Computed values

Mo3WO8 in No. 221 by DFT (PBEsol) (remark: doubtful: the cell and its end members may not have kept one structure) → mixing energy relative to MoO2 and WO2 in the Fm-3m structure -22.23 meV atom⁻¹